Calculated properties

| Crystal | Symmetry | System | Functional | Remark | Result |
|---|---|---|---|---|---|
| ordered Mg0.5Cd0.5Ni2O4 | F-43m | - | PBE | - | net magnetization 0.28 μ_B/atom |
| Ga4TeSe2S | P3m1 | - | r2SCAN+rVV10 | without LO-TO splitting | highest-frequency Γ mode without LO–TO splitting 323 cm-1 |
| ordered Zr1.5Ti1.5InC | P-4m2 | - | SevenNet-l3i5 (machine-learned potential) | - | formation enthalpy -0.58 eV atom⁻¹ |
| Al5Ti | P-3m1 | - | LDA | - | calculated band gap E_g 0.00 eV |
| Cu5Cd3O8 | Imm2 | - | PBE+D3(BJ) | - | calculated band gap E_g 0.00 eV |
| InLi2La | Fm-3m | under an applied pressure of 0.5 GPa | PBEsol | - | softest optical mode frequency at q = 0 (negative if unstable) 95.96 cm-1 |
| GaB2P3 | Cmc21 | +2.4% (100) biaxial strain | PBE+D3(BJ) | - | strain energy 16.38 meV/atom; mean biaxial stress (tension positive) 7.302 GPa |
| LaRbAsCl | R3m | -1% (0001) biaxial strain | HSE06@PBE | - | calculated direct band gap 2.543 eV |